Calculated properties

* bcc W, +2.25% strain along the [110] axis, no transverse cell relaxation: PET-MAD-S 1.6 (machine-learned potential) elastic strain energy 9.390 meV atom⁻¹, σ (uniaxial, tension positive) 8.343 GPa